Simulation summary

Task: estimate the r²SCAN+rVV10 result for Cs<sub>2</sub>NiF<sub>5</sub> in P4/mmm, no. 123 (-3.6% uniaxial strain along [001]).
Answer: calculated E<sub>gap</sub> 1.15 eV